Simulation summary

Q: What does harmonic transition-state theory on rev-vdW-DF2 give for the surface reaction RhCl(CO)$_2$(ads) + Zn(ads) → Rh(CO)$_2$(ads) + ZnCl(ads) on Rh(111) (remark: this method missed its lab check on barriers; a ligand is bound by another atom than usual; close to its periodic image, so may depend on the cell's size; a lower path, on which other bonds change too, may exist)?
A: The log10 of the backward rate constant in s⁻¹ (300 °C, per site at unit coverages) is 8.8.

Q: What does harmonic transition-state theory on RPBE//rev-vdW-DF2 give for the reaction Ru(PhEt)(chd)* + O* → Ru(cyclo[CH2CHCHCHCHCH])(PhEt)* + OH* on Ru(0001) (PhEt: ethylbenzene, chd: 1,3-cyclohexadiene) (remark: an adsorbate's ring lies on the surface, and has nearly left its metal)?
A: The log10 of the backward rate constant in s⁻¹ (300 °C, per site at unit coverages) is -5.3.